NiAl₂ intermetallic (space group P3̄m1), +1.5% (0001) biaxial strain by r²SCAN (remark: doubtful) → mean Fermi velocity ⟨v_F⟩ 6.098 10⁵ m/s
silver gallium oxide AgGaO₂ (space group P3m1) by PBE+D3 → mean Fermi velocity ⟨v_F⟩ 1.342 10⁵ m/s
hexagonal close-packed Zr by AM05 (remark: doubtful) → mean Fermi velocity ⟨v_F⟩ 2.934 10⁵ m/s
LuPb₂ intermetallic (space group I4/mmm) by TPSS (remark: doubtful) → mean Fermi velocity ⟨v_F⟩ 6.608 10⁵ m/s
L11 CuPt (space group R-3m), on the lattice of NiPt by GGA-PBEsol → mean Fermi velocity ⟨v_F⟩ 7.635 10⁵ m/s
ordered TiSe₀.₅S₀.₅ (space group Imm2), +1.5% biaxial strain in (100), no Poisson relaxation by LDA → mean Fermi velocity ⟨v_F⟩ 2.307 10⁵ m/s, ΔE vs. the undeformed cell 7.569 meV/atom, direction-averaged in-plane stress σ_ip (positive for tension) 5.299 GPa
MoAg (space group Cmmm), +1% uniaxial strain along [001] by LAK (remark: doubtful) → mean Fermi velocity ⟨v_F⟩ 5.274 10⁵ m/s
Ga₃Li intermetallic (space group Pm3̄m), -2.4% (111) biaxial strain by GGA-PBE (remark: doubtful) → mean Fermi velocity ⟨v_F⟩ 11.70 10⁵ m/s